Within DFT (r2SCAN), the pyrite-type ruthenium diselenide (201) surface is found to have a surface formation energy of 1.36 J/m2.
the Sc<sub>3</sub>H<sub>2</sub>S<sub>2</sub> (10-11) surface in R-3m was studied in DFT (r2SCAN), where its surface formation energy equals 1.11 J/m2.